DFT results

Q: What does Boltzmann equation in the hybrid HSE06 give for CdAg2SiTeSe3 (Cm, #8)?
A: The HSE06 coherence fraction κ_C/(κ_P + κ_C) at room temperature is 11.77 %, the max-to-min anisotropy ratio of the phonon thermal conductivity at room temperature from HSE06 BTE calculations is 1.15, the lowest principal lattice thermal conductivity (LTC) at room temperature from an HSE06 phonon BTE calculation is 0.80 W m-1 K-1, the mean fractional phonon linewidth ⟨Γ/ω⟩ at room temperature from HSE06 is 5.1 % and the average κ_L at room temperature (HSE06, BTE) is 0.87 W m-1 K-1.

Q: What does Boltzmann equation in the hybrid HSE06 give for Cd2Sn2AsP3 (C2)?
A: The HSE06 coherence fraction κ_C/(κ_P + κ_C) at room temperature is 0.34 %, the max-to-min anisotropy ratio of the phonon thermal conductivity at room temperature from HSE06 BTE calculations is 1.20, the lowest principal lattice thermal conductivity (LTC) at room temperature from an HSE06 phonon BTE calculation is 13.19 W m-1 K-1, the mean fractional phonon linewidth ⟨Γ/ω⟩ at room temperature from HSE06 is 0.8 % and the average κ_L at room temperature (HSE06, BTE) is 14.50 W m-1 K-1.

Task: estimate the Boltzmann equation in the hybrid HSE06 result for ScCu3O6 (Cmmm, #65).
Answer: HSE06 coherence fraction κ_C/(κ_P + κ_C) at room temperature 4.46 % and mean fractional phonon linewidth ⟨Γ/ω⟩ at room temperature from HSE06 5.5 %

Q: What does Boltzmann equation in the hybrid HSE06 give for GeMo2O8 (P2/c)?
A: The HSE06 coherence fraction κ_C/(κ_P + κ_C) at room temperature is 7.64 %, the max-to-min anisotropy ratio of the phonon thermal conductivity at room temperature from HSE06 BTE calculations is 1.45, the lowest principal lattice thermal conductivity (LTC) at room temperature from an HSE06 phonon BTE calculation is 5.39 W m-1 K-1, the mean fractional phonon linewidth ⟨Γ/ω⟩ at room temperature from HSE06 is 1.8 % and the average κ_L at room temperature (HSE06, BTE) is 6.46 W m-1 K-1.

Q: What does Boltzmann equation in the hybrid HSE06 give for AuAsO4 (C2/c, #15)?
A: The HSE06 coherence fraction κ_C/(κ_P + κ_C) at room temperature is 2.27 %, the max-to-min anisotropy ratio of the phonon thermal conductivity at room temperature from HSE06 BTE calculations is 2.66, the lowest principal lattice thermal conductivity (LTC) at room temperature from an HSE06 phonon BTE calculation is 5.18 W m-1 K-1, the mean fractional phonon linewidth ⟨Γ/ω⟩ at room temperature from HSE06 is 1.4 % and the average κ_L at room temperature (HSE06, BTE) is 9.90 W m-1 K-1.

Task: estimate the Boltzmann equation in the hybrid HSE06 result for sodium germanate (Cmc2_1, #36).
Answer: HSE06 coherence fraction κ_C/(κ_P + κ_C) at room temperature 8.85 %, max-to-min anisotropy ratio of the phonon thermal conductivity at room temperature from HSE06 BTE calculations 1.27, lowest principal lattice thermal conductivity (LTC) at room temperature from an HSE06 phonon BTE calculation 4.06 W m-1 K-1, mean fractional phonon linewidth ⟨Γ/ω⟩ at room temperature from HSE06 3.0 % and average κ_L at room temperature (HSE06, BTE) 4.49 W m-1 K-1

Q: What does Boltzmann equation in the hybrid HSE06 give for ZnNdAsO (P4/nmm, #129)?
A: The HSE06 coherence fraction κ_C/(κ_P + κ_C) at room temperature is 1.96 %, the max-to-min anisotropy ratio of the phonon thermal conductivity at room temperature from HSE06 BTE calculations is 2.76, the lowest principal lattice thermal conductivity (LTC) at room temperature from an HSE06 phonon BTE calculation is 2.86 W m-1 K-1, the mean fractional phonon linewidth ⟨Γ/ω⟩ at room temperature from HSE06 is 1.7 % and the average κ_L at room temperature (HSE06, BTE) is 6.22 W m-1 K-1.

Q: What does Boltzmann equation in the hybrid HSE06 give for SnVO4 (Cmmm)?
A: The HSE06 coherence fraction κ_C/(κ_P + κ_C) at room temperature is 2.35 % and the mean fractional phonon linewidth ⟨Γ/ω⟩ at room temperature from HSE06 is 2.2 %.